First-principles data

Crystal, Space group, Case, Theory, Result, experimental value
Rb₃BP₂, C2/c, absolute temperature 300 K, r2SCAN+rVV10, phonon thermal conductivity 0.73 W/m·K; monoisotopic lattice thermal conductivity 0.73 W/m·K; lattice contribution to the thermal conductivity with 100 nm grains 0.59 W/m·K; thermal diffusivity due to phonons 0.63 mm²/s; isochoric heat capacity per unit volume 1.16 MJ/(m³ K); heat-capacity-weighted mean anharmonic linewidth relative to frequency (%) 5.8, -
olivine-type NaSmGeO₄, -, absolute temperature 600 K, r2SCAN, phonon thermal conductivity 1.9 W/m·K; monoisotopic lattice thermal conductivity 1.9 W/m·K; lattice contribution to the thermal conductivity with 100 nm grains 1.6 W/m·K; thermal diffusivity due to phonons 0.72 mm²/s; isochoric heat capacity per unit volume 2.66 MJ/(m³ K); heat-capacity-weighted mean anharmonic linewidth relative to frequency (%) 5.4, -
Dy₂HfS₅, Pnma, absolute temperature 300 K, r2SCAN, phonon thermal conductivity 3.2 W/m·K; monoisotopic lattice thermal conductivity 3.2 W/m·K; lattice contribution to the thermal conductivity with 100 nm grains 2.1 W/m·K; thermal diffusivity due to phonons 1.7 mm²/s; isochoric heat capacity per unit volume 1.88 MJ/(m³ K); heat-capacity-weighted mean anharmonic linewidth relative to frequency (%) 1.9, -
Sm3BeCrS7, P63, at 600 K, r2SCAN, phonon thermal conductivity 1.3 W/m·K; monoisotopic lattice thermal conductivity 1.3 W/m·K; lattice contribution to the thermal conductivity with 100 nm grains 1.1 W/m·K; thermal diffusivity due to phonons 0.69 mm²/s; isochoric heat capacity per unit volume 1.93 MJ/(m³ K); heat-capacity-weighted mean anharmonic linewidth relative to frequency (%) 3.6, -
Bi₃SbTe₆, R3̄m, absolute temperature 300 K, r2SCAN+rVV10, phonon thermal conductivity along the a axis 1.6 W/m·K; b-direction phonon thermal conductivity kph 1.6 W/m·K; lattice thermal conductivity along the c axis 0.59 W/m·K, "Bi1.5Sb0.5Te3 (alloy, R-3m): thermal conductivity = 0.79 W/(m K) (single crystal, in the basal plane, 298 K, lattice part, p-type)"
Sr2YAlS5, Cmc21, at 300 K, r2SCAN, phonon thermal conductivity 2.4 W/m·K; monoisotopic lattice thermal conductivity 2.4 W/m·K; lattice contribution to the thermal conductivity with 100 nm grains 1.8 W/m·K; thermal diffusivity due to phonons 1.5 mm²/s; isochoric heat capacity per unit volume 1.57 MJ/(m³ K); heat-capacity-weighted mean anharmonic linewidth relative to frequency (%) 1.8, -
Rb₂MnSe₂, Ibam, absolute temperature 300 K, r2SCAN+rVV10, phonon thermal conductivity 1.1 W/m·K; monoisotopic lattice thermal conductivity 1.1 W/m·K; lattice contribution to the thermal conductivity with 100 nm grains 0.93 W/m·K; thermal diffusivity due to phonons 0.91 mm²/s; isochoric heat capacity per unit volume 1.25 MJ/(m³ K); heat-capacity-weighted mean anharmonic linewidth relative to frequency (%) 2.9, -
SrY2O4, Pnma, at 600 K, r2SCAN, phonon thermal conductivity 2.3 W/m·K; monoisotopic lattice thermal conductivity 2.3 W/m·K; lattice contribution to the thermal conductivity with 100 nm grains 2.1 W/m·K; thermal diffusivity due to phonons 0.87 mm²/s; isochoric heat capacity per unit volume 2.70 MJ/(m³ K); heat-capacity-weighted mean anharmonic linewidth relative to frequency (%) 5.6, -